When Ga on Si's site next to a vacancy of C in 4H-SiC [P63mc] (4H polytype, charge 0, spin 1/2, on the hexagonal site of Si and the quasi-cubic site of C, about Cs symmetry, nucleus: Si with 3 C at 1.87 to 1.89 Å, with the most spin) is calculated with DD-PBE0 on HSE06 geometries (remark: the isotropic part lacks core polarization), the isotropic ²⁹Si hyperfine coupling a is -378 MHz and the axial ²⁹Si hyperfine coupling b (A∥ = a + 2b) is -45.9 MHz. When a defect pair of manganese in an interstitial position and substitutional gallium in c-Si (charge +1, spin 5/2, about C3v symmetry, nucleus: Si with 4 Si at 2.35 to 2.36 Å, 4.62 Å from the atom with the most spin, mean of 3 alike) is calculated with DD-PBE0 on HSE06 geometries (remark: the isotropic part lacks core polarization), the isotropic ²⁹Si hyperfine coupling a is -1.82 MHz and the axial ²⁹Si hyperfine coupling b (A∥ = a + 2b) is -0.29 MHz.